Simulation summary

Formula  Space group  Case  Method  Remark  Result
trigonal AlAs4BGa2  P3m1, #156  -4.5% axial strain along [1-100] at fixed cross-section  HSE06 hybrid DFT  doubtful: the step to a band edge, which was taken from another method's bands, may not hold here  computed E_gap 0.4 eV
C54 Si2Ti  Fddd, #70  +0.75% (001) biaxial strain  DFT (PBE)  -  average DOS within approximately ±0.2 eV of the Fermi level 0.373 states/eV per atom; E_strain 1.442 meV per atom; mean in-plane stress (negative in compression) 2.261 GPa